Relaxed structures from a DFT study of Sb on As's site at the Ga core of the Lomer edge dislocation in GaAs (F-43m)

They can include metastable forms and reference structures, such as a clean host or a free molecule. Learned potentials proposed many of the starting structures, and made any amorphous part.

The defect in the dipole's cell (As279Ga280Sb, charge -2), relaxed in r2SCAN:
560
Lattice="19.9079 -20.1493 -2.0116 19.9108 20.1493 1.9971 0 0 16.0337" pbc="T T T"
Ga 19.934 -18.002 -0.01
As 22.025 -16.565 -0.011
As 18.078 -16.49 -0.007
Ga 24.435 -12.29 -0.011
Ga 20.451 -12.24 -0.007
Ga 16.547 -12.142 -0.008
Ga 12.63 -11.981 -0.005
As 26.511 -10.896 -0.012
As 18.534 -10.752 -0.008
As 22.463 -10.807 -0.008
As 10.615 -10.673 -0.004
As 14.638 -10.678 -0.006
Ga 8.632 -6.673 -0.003
Ga 12.6 -6.673 -0.005
Ga 16.506 -6.563 -0.006
Ga 20.382 -6.475 -0.008
Ga 24.397 -6.466 -0.01
Ga 28.489 -6.396 -0.011
Ga 32.563 -6.396 -0.012
As 10.615 -5.362 -0.004
As 6.726 -5.222 -0.003
As 14.508 -5.226 -0.005
As 18.366 -5.04 -0.007
As 22.331 -5.027 -0.009
As 26.373 -4.98 -0.008
As 34.677 -4.979 -0.015
As 30.525 -4.879 -0.011
Ga 9.4 -1.231 -0.003
Ga 11.841 -1.239 -0.003
Ga 5.525 -0.839 -0.013
Ga 15.706 -0.839 -0.017
Ga 1.526 -0.741 -0.001
Ga 19.706 -0.741 -0.008
Ga 23.743 -0.698 -0.007
Ga 37.308 -0.697 -0.017
Ga 27.797 -0.628 -0.011
Ga 33.252 -0.628 -0.012
As 19.542 -19.402 1.995
Ga 18.303 -15.082 1.998
Ga 22.254 -15.143 1.994
As 20.337 -13.659 1.997
As 24.344 -13.742 1.994
As 16.476 -13.517 1.997
Ga 18.537 -9.358 1.997
Ga 22.468 -9.361 1.996
Ga 26.506 -9.405 1.992
Ga 10.615 -9.331 2
Ga 14.629 -9.333 1.998
As 8.605 -8.016 2.001
As 12.625 -8.016 1.999
As 16.582 -7.933 1.998
As 20.479 -7.9 1.996
As 24.476 -7.928 1.995
As 28.508 -7.893 1.993
Ga 10.616 -4.03 2.001
Ga 6.842 -3.858 2
Ga 14.395 -3.863 1.998
Ga 18.175 -3.627 1.997
Ga 22.145 -3.594 1.995
Ga 26.24 -3.519 1.996
Ga 34.81 -3.518 1.989
Ga 30.525 -3.375 1.993
As 8.794 -2.51 2
As 12.443 -2.517 2
As 5.107 -2.22 2.002
As 16.125 -2.221 1.998
As 20.06 -2.147 1.996
As 24.071 -2.119 1.998
As 36.98 -2.118 1.988
As 28.225 -2.013 1.993
As 32.824 -2.013 1.992
Ga 8.068 1.84 2.001
Ga 13.164 1.84 1.999
Ga 4.028 2.098 2.003
Ga 17.206 2.098 1.996
Ga 21.207 2.146 1.998
Ga 25.112 2.215 1.994
Ga 35.939 2.214 1.991
Ga 28.791 2.671 1.996
Ga 32.259 2.67 1.99
Sb 10.616 3.032 2
As 6.202 3.464 2.002
As 15.03 3.463 1.998
As 19.116 3.584 1.999
As 23.063 3.659 1.995
As 26.769 3.931 1.996
As 34.28 3.93 1.99
As 30.525 4.271 1.993
Ga 8.604 7.715 2
Ga 12.63 7.715 2
Ga 16.708 7.859 2
Ga 20.691 7.911 1.996
Ga 24.594 8.009 1.996
Ga 28.51 8.168 1.994
As 10.617 9.236 2
As 14.632 9.252 2.001
As 18.678 9.343 1.997
As 22.607 9.399 1.996
As 26.503 9.471 1.995
Ga 24.639 13.589 1.995
Ga 16.746 13.685 1.998
Ga 20.761 13.675 1.997
As 18.812 15.123 1.998
As 22.777 15.11 1.995
Ga 19.943 -18.001 3.999
As 22.039 -16.565 3.998
As 18.083 -16.491 4.002
Ga 24.433 -12.288 3.998
Ga 20.45 -12.239 4.001
Ga 16.546 -12.141 4.001
Ga 12.631 -11.981 4.004
As 26.504 -10.888 4.001
As 18.534 -10.752 4.001
As 22.462 -10.806 4.001
As 10.615 -10.674 4.004
As 14.638 -10.678 4.003
Ga 8.63 -6.674 4.005
Ga 12.602 -6.674 4.003
Ga 16.505 -6.563 4.002
Ga 20.382 -6.475 4
Ga 24.396 -6.465 3.999
Ga 28.488 -6.395 3.998
Ga 32.563 -6.396 3.997
As 10.615 -5.365 4.004
As 6.726 -5.22 4.005
As 14.508 -5.224 4.002
As 18.366 -5.04 4.002
As 22.331 -5.027 3.999
As 26.373 -4.98 4.001
As 34.677 -4.979 3.993
As 30.525 -4.879 3.997
Ga 9.399 -1.23 4.003
Ga 11.84 -1.237 4.003
Ga 5.525 -0.84 4.017
Ga 15.706 -0.84 4.014
Ga 1.526 -0.74 4.008
Ga 19.706 -0.74 4.001
Ga 23.743 -0.698 4.002
Ga 37.308 -0.697 3.992
Ga 27.797 -0.628 3.997
Ga 33.252 -0.628 3.997
As 7.707 0.498 4.025
As 13.524 0.497 4.023
As 3.663 0.692 4.009
As 17.569 0.692 4.001
As 21.599 0.746 4.003
As 25.615 0.839 3.999
As 35.436 0.84 3.996
As 29.28 1.334 4
As 31.769 1.333 3.994
Ga 6.399 4.905 4.009
Ga 14.835 4.904 4.006
Ga 18.888 5.006 4.003
Ga 22.838 5.068 4
Ga 26.678 5.302 4
Ga 34.372 5.301 3.995
Ga 30.525 5.569 3.997
As 8.571 6.225 4.021
As 12.662 6.225 4.019
As 16.798 6.406 4.005
As 20.804 6.492 4.001
As 24.664 6.634 4.001
As 28.516 6.835 3.998
As 32.534 6.835 3.996
Ga 10.618 10.742 4.007
Ga 14.637 10.744 4.005
Ga 18.674 10.789 4.001
Ga 22.606 10.793 4.001
Ga 26.512 10.817 3.998
As 16.667 12.222 4.002
As 24.561 12.219 3.999
As 12.635 12.256 4.005
As 20.663 12.25 4.001
Ga 22.969 16.524 4
Ga 18.998 16.556 4.002
As 21.083 18.003 4.001
Ga 10.617 4.689 4.093
As 19.548 -19.401 6.003
Ga 18.305 -15.082 6.006
Ga 22.257 -15.142 6.002
As 20.338 -13.659 6.006
As 24.345 -13.741 6.002
As 16.476 -13.517 6.005
Ga 18.536 -9.358 6.005
Ga 22.468 -9.361 6.005
Ga 26.504 -9.4 6.004
Ga 10.615 -9.331 6.008
Ga 14.629 -9.333 6.007
As 8.605 -8.016 6.009
As 12.625 -8.016 6.007
As 16.581 -7.933 6.006
As 20.478 -7.9 6.005
As 24.474 -7.925 6.005
As 28.507 -7.891 6.003
Ga 10.616 -4.031 6.007
Ga 6.844 -3.859 6.01
Ga 14.393 -3.864 6.008
Ga 18.178 -3.63 6.009
Ga 22.144 -3.593 6.003
Ga 26.24 -3.518 6.005
Ga 34.81 -3.517 5.998
Ga 30.525 -3.374 6.001
As 8.794 -2.511 6.007
As 12.442 -2.518 6.006
As 5.106 -2.225 6.018
As 16.127 -2.226 6.015
As 20.06 -2.146 6.005
As 24.07 -2.119 6.007
As 36.98 -2.118 5.997
As 28.225 -2.013 6.002
As 32.824 -2.013 6.001
Ga 8.17 1.906 6.013
Ga 13.061 1.906 6.011
Ga 4.046 2.096 6.011
Ga 17.187 2.096 6.005
Ga 21.199 2.147 6.007
Ga 25.109 2.215 6.003
Ga 35.943 2.215 6
Ga 28.79 2.671 6.005
Ga 32.259 2.67 5.998
As 10.616 3.106 6.039
As 6.233 3.465 6.013
As 14.999 3.464 6.01
As 19.102 3.583 6.008
As 23.057 3.659 6.004
As 26.768 3.931 6.004
As 34.282 3.929 5.999
As 30.525 4.27 6.001
Ga 8.593 7.727 6.018
Ga 12.642 7.727 6.018
Ga 16.709 7.86 6.009
Ga 20.692 7.911 6.005
Ga 24.594 8.009 6.005
Ga 28.51 8.168 6.002
As 10.617 9.237 6.012
As 14.638 9.261 6.014
As 18.68 9.344 6.005
As 22.607 9.399 6.005
As 26.503 9.472 6.003
Ga 24.64 13.59 6.003
Ga 16.747 13.685 6.007
Ga 20.761 13.675 6.005
As 18.812 15.123 6.006
As 22.777 15.11 6.004
Ga 19.945 -18.001 8.007
As 22.042 -16.565 8.006
As 18.085 -16.49 8.01
Ga 24.435 -12.288 8.006
Ga 20.451 -12.24 8.009
Ga 16.547 -12.142 8.009
Ga 12.63 -11.982 8.012
As 26.509 -10.893 8.005
As 18.534 -10.752 8.009
As 22.463 -10.806 8.009
As 10.615 -10.674 8.012
As 14.638 -10.679 8.011
Ga 8.632 -6.674 8.014
Ga 12.599 -6.674 8.012
Ga 16.505 -6.564 8.01
Ga 20.382 -6.476 8.01
Ga 24.395 -6.463 8.007
Ga 28.488 -6.393 8.006
Ga 32.563 -6.394 8.005
As 10.615 -5.362 8.012
As 6.726 -5.222 8.014
As 14.508 -5.227 8.011
As 18.366 -5.041 8.012
As 22.329 -5.025 8.008
As 26.373 -4.978 8.01
As 34.678 -4.978 8.002
As 30.525 -4.877 8.006
Ga 9.402 -1.235 8.011
Ga 11.838 -1.244 8.011
Ga 5.544 -0.824 8.015
Ga 15.687 -0.825 8.012
Ga 1.532 -0.74 8.016
Ga 19.701 -0.74 8.009
Ga 23.74 -0.697 8.011
Ga 37.311 -0.696 8.001
Ga 27.795 -0.628 8.006
Ga 33.254 -0.627 8.005
As 7.744 0.523 8.015
As 13.486 0.523 8.013
As 3.672 0.695 8.017
As 17.559 0.695 8.01
As 21.593 0.747 8.011
As 25.613 0.84 8.007
As 35.439 0.84 8.004
As 29.279 1.334 8.009
As 31.769 1.333 8.003
Ga 10.617 4.628 8.029
Ga 6.404 4.911 8.016
Ga 14.83 4.91 8.013
Ga 18.885 5.007 8.012
Ga 22.836 5.068 8.008
Ga 26.678 5.302 8.008
Ga 34.373 5.301 8.003
Ga 30.525 5.569 8.005
As 8.583 6.209 8.015
As 12.651 6.21 8.014
As 16.797 6.407 8.013
As 20.803 6.491 8.009
As 24.663 6.633 8.009
As 28.516 6.834 8.006
As 32.535 6.834 8.005
Ga 10.617 10.744 8.015
Ga 14.639 10.749 8.017
Ga 18.674 10.789 8.01
Ga 22.607 10.793 8.009
Ga 26.513 10.817 8.008
As 16.669 12.225 8.012
As 24.562 12.219 8.007
As 12.635 12.258 8.014
As 20.664 12.251 8.01
Ga 22.966 16.52 8.011
Ga 18.999 16.557 8.011
As 21.083 18.003 8.01
As 19.548 -19.401 10.011
Ga 18.305 -15.082 10.014
Ga 22.257 -15.142 10.01
As 20.338 -13.659 10.014
As 24.345 -13.742 10.009
As 16.476 -13.518 10.014
Ga 18.536 -9.359 10.013
Ga 22.468 -9.361 10.013
Ga 26.504 -9.4 10.006
Ga 10.615 -9.333 10.017
Ga 14.628 -9.333 10.015
As 8.606 -8.017 10.017
As 12.625 -8.017 10.015
As 16.581 -7.933 10.015
As 20.479 -7.901 10.013
As 24.474 -7.925 10.01
As 28.507 -7.891 10.009
Ga 10.616 -4.029 10.017
Ga 6.845 -3.86 10.018
Ga 14.393 -3.865 10.015
Ga 18.172 -3.625 10.014
Ga 22.142 -3.593 10.012
Ga 26.239 -3.518 10.014
Ga 34.811 -3.517 10.007
Ga 30.525 -3.374 10.01
As 8.794 -2.509 10.017
As 12.444 -2.518 10.017
As 5.115 -2.217 10.019
As 16.118 -2.217 10.015
As 20.056 -2.145 10.013
As 24.068 -2.119 10.015
As 36.982 -2.117 10.005
As 28.224 -2.012 10.01
As 32.825 -2.012 10.01
Ga 8.18 1.907 10.018
Ga 13.051 1.907 10.015
Ga 4.052 2.1 10.02
Ga 17.181 2.1 10.014
Ga 21.196 2.148 10.015
Ga 25.108 2.215 10.011
Ga 35.944 2.215 10.008
Ga 28.789 2.671 10.013
Ga 32.26 2.67 10.006
As 10.616 3.098 10.017
As 6.24 3.466 10.018
As 14.992 3.465 10.015
As 19.099 3.583 10.016
As 23.056 3.659 10.012
As 26.767 3.93 10.012
As 34.283 3.929 10.007
As 30.525 4.27 10.01
Ga 8.6 7.715 10.017
Ga 12.634 7.715 10.017
Ga 16.708 7.861 10.016
Ga 20.691 7.911 10.013
Ga 24.594 8.009 10.013
Ga 28.51 8.168 10.01
As 10.617 9.235 10.017
As 14.633 9.256 10.018
As 18.679 9.343 10.013
As 22.607 9.399 10.013
As 26.503 9.471 10.011
Ga 24.64 13.589 10.012
Ga 16.748 13.688 10.016
Ga 20.761 13.675 10.015
As 18.814 15.125 10.015
As 22.777 15.109 10.015
Ga 19.943 -18.001 12.016
As 22.039 -16.565 12.014
As 18.083 -16.491 12.018
Ga 24.433 -12.288 12.013
Ga 20.45 -12.24 12.018
Ga 16.546 -12.141 12.018
Ga 12.631 -11.982 12.02
As 26.504 -10.888 12.009
As 18.534 -10.752 12.017
As 22.462 -10.806 12.017
As 10.615 -10.674 12.021
As 14.638 -10.678 12.019
Ga 8.631 -6.675 12.021
Ga 12.601 -6.675 12.019
Ga 16.505 -6.564 12.019
Ga 20.382 -6.476 12.016
Ga 24.396 -6.465 12.016
Ga 28.488 -6.395 12.014
Ga 32.563 -6.396 12.013
As 10.616 -5.364 12.02
As 6.727 -5.222 12.022
As 14.508 -5.227 12.02
As 18.366 -5.042 12.016
As 22.33 -5.027 12.016
As 26.373 -4.98 12.018
As 34.677 -4.979 12.01
As 30.525 -4.879 12.014
Ga 9.403 -1.233 12.021
Ga 11.839 -1.243 12.021
Ga 5.545 -0.824 12.022
Ga 15.687 -0.825 12.018
Ga 1.532 -0.74 12.025
Ga 19.7 -0.74 12.017
Ga 23.74 -0.697 12.019
Ga 37.311 -0.696 12.009
Ga 27.795 -0.628 12.014
Ga 33.254 -0.627 12.014
As 7.744 0.525 12.021
As 13.486 0.524 12.019
As 3.672 0.695 12.024
As 17.559 0.695 12.017
As 21.593 0.747 12.019
As 25.612 0.84 12.015
As 35.439 0.84 12.012
As 29.279 1.334 12.017
As 31.769 1.333 12.011
Ga 10.617 4.628 12.005
Ga 6.404 4.911 12.021
Ga 14.829 4.91 12.018
Ga 18.885 5.007 12.02
Ga 22.836 5.068 12.017
Ga 26.678 5.302 12.017
Ga 34.373 5.301 12.011
Ga 30.525 5.569 12.014
As 8.583 6.209 12.02
As 12.65 6.21 12.019
As 16.796 6.407 12.02
As 20.803 6.491 12.017
As 24.663 6.633 12.017
As 28.516 6.835 12.015
As 32.535 6.834 12.013
Ga 10.617 10.744 12.02
Ga 14.639 10.749 12.019
Ga 18.674 10.789 12.018
Ga 22.607 10.793 12.017
Ga 26.513 10.817 12.015
As 16.669 12.225 12.018
As 20.663 12.249 12.018
As 24.562 12.219 12.016
As 12.635 12.258 12.02
Ga 22.972 16.525 12.017
Ga 19 16.557 12.02
As 21.086 18.004 12.018
As 19.542 -19.403 14.019
Ga 18.303 -15.082 14.023
Ga 22.254 -15.143 14.019
As 20.337 -13.659 14.022
As 24.343 -13.742 14.018
As 16.476 -13.517 14.022
Ga 18.537 -9.359 14.022
Ga 22.468 -9.361 14.021
Ga 26.506 -9.405 14.018
Ga 10.615 -9.332 14.025
Ga 14.628 -9.333 14.024
As 8.606 -8.016 14.026
As 12.625 -8.016 14.025
As 16.581 -7.933 14.023
As 20.479 -7.9 14.021
As 24.476 -7.928 14.02
As 28.508 -7.893 14.018
Ga 10.616 -4.032 14.024
Ga 6.845 -3.859 14.026
Ga 14.393 -3.865 14.024
Ga 18.177 -3.63 14.019
Ga 22.144 -3.594 14.02
Ga 26.24 -3.519 14.021
Ga 34.81 -3.518 14.014
Ga 30.525 -3.375 14.018
As 8.795 -2.51 14.025
As 12.443 -2.519 14.026
As 5.106 -2.225 14.019
As 16.126 -2.226 14.015
As 20.059 -2.147 14.021
As 24.07 -2.119 14.023
As 36.98 -2.118 14.013
As 28.225 -2.013 14.018
As 32.824 -2.013 14.018
Ga 8.169 1.907 14.024
Ga 13.061 1.907 14.022
Ga 4.046 2.097 14.029
Ga 17.187 2.097 14.022
Ga 21.198 2.147 14.024
Ga 25.109 2.215 14.02
Ga 35.942 2.215 14.017
Ga 28.79 2.671 14.022
Ga 32.259 2.67 14.015
As 10.616 3.106 13.995
As 6.233 3.466 14.024
As 14.999 3.465 14.021
As 19.102 3.584 14.024
As 23.057 3.659 14.02
As 26.768 3.931 14.021
As 34.282 3.929 14.016
As 30.525 4.27 14.018
Ga 8.593 7.726 14.017
Ga 12.642 7.727 14.016
Ga 16.709 7.86 14.024
Ga 20.692 7.911 14.021
Ga 24.594 8.009 14.021
Ga 28.51 8.168 14.019
As 10.617 9.237 14.022
As 14.638 9.261 14.021
As 18.68 9.343 14.022
As 22.608 9.399 14.021
As 26.503 9.472 14.02
Ga 24.641 13.589 14.02
Ga 16.746 13.685 14.024
Ga 20.761 13.674 14.021
As 18.812 15.123 14.023
As 22.777 15.109 14.018
Ga 10.617 4.688 15.941
As 7.707 0.497 16.011
As 13.523 0.497 16.009
As 3.663 0.692 16.032
As 17.569 0.692 16.025
As 21.598 0.746 16.027
As 25.615 0.839 16.023
As 35.436 0.84 16.021
As 29.28 1.334 16.025
As 31.769 1.333 16.019
Ga 6.398 4.905 16.028
Ga 14.835 4.905 16.025
Ga 18.888 5.006 16.029
Ga 22.838 5.067 16.025
Ga 26.678 5.302 16.025
Ga 34.372 5.301 16.02
Ga 30.525 5.569 16.022
As 8.571 6.224 16.015
As 12.662 6.225 16.014
As 16.798 6.407 16.029
As 20.804 6.492 16.025
As 24.664 6.633 16.025
As 28.516 6.835 16.023
As 32.534 6.835 16.022
Ga 10.618 10.742 16.028
Ga 14.637 10.744 16.03
Ga 18.674 10.788 16.026
Ga 22.606 10.793 16.026
Ga 26.513 10.817 16.024
As 16.667 12.222 16.028
As 24.562 12.219 16.024
As 12.635 12.256 16.029
As 20.663 12.25 16.026
Ga 22.966 16.52 16.022
Ga 18.998 16.556 16.027
As 21.083 18.003 16.025
